Computed values

We ran r2SCAN+rVV10 on Rb2NaScAt6 (Fm-3m) and found that its energy above hull is 45 meV/atom, its density is 5.54 g/cm³ and its formation energy with spin-orbit coupling is -1.156 eV/atom. When Li₃Sc₃SnGe₂ (P-62m, no. 189) is calculated with r2SCAN, the mean interband ε2 from 800 to 2500 nm is 16. When Ba₂TmInSe₅ (Cmc2₁, no. 36) is calculated with r2SCAN+rVV10, the bulk modulus is 41 GPa. When Pd₁₅AlSn₄ (P4/mmm, no. 123) is calculated with r2SCAN, the mean Bader basin volume (Pd) is 16.3 Å³, the mean Bader basin volume (Al) is 7.5 Å³ and the mean Bader basin volume (Sn) is 15.5 Å³. We ran r2SCAN on Na₃AmF₆ (P2₁/c, no. 14) and found that its theoretical band gap is 0.9 eV. We ran r2SCAN on Sc4MgSnC2 (P-6m2) and found that its mean Bader charge (Sc) is 1.57 e, its mean Bader charge (Mg) is -0.69 e, its mean Bader charge (Sn) is -1.05 e and its mean Bader charge (C) is -2.27 e. When NiRh₂Te₄ (Fd-3m, no. 227) is calculated with r2SCAN, the mean Bader charge (Ni) is 0.02 e, the mean Bader charge (Rh) is -0.18 e and the mean Bader charge (Te) is 0.09 e. When BaSrHfNbO₆ (F-43m, no. 216) is calculated with r2SCAN, the hydrostatic bulk modulus is 177 GPa. We ran r2SCAN on Ba₂MgPt₄Ge₃ (P-4m2, no. 115) and found that its absorption of a small sphere in water (400 to 700 nm) is 24 μm²/μm³ and its absorption of a small sphere in water (700 to 1350 nm) is 7.9 μm²/μm³. When TlSrLaBr6 (P-31c) is calculated with r2SCAN+rVV10, the electron density of states mass is 39 m_e, the effective density of conduction states at 300 K is 6.2e+21 per cm³, the distance to the next conduction band is 0.00 eV, the hole mass is 0.83 m_e, the hole density of states mass is 0.79 m_e and the effective density of valence states at 300 K is 1.8e+19 per cm³. We ran r2SCAN+U on Ca₂Cu₃O₅ (Immm, no. 71) and found that its theoretical least direct gap is 1.48 eV. When CoPt₉Al₂ (P4/mmm, no. 123) is calculated with r2SCAN, the mean Bader charge (Co) is 0.80 e, the mean Bader charge (Pt) is -0.57 e and the mean Bader charge (Al) is 2.18 e.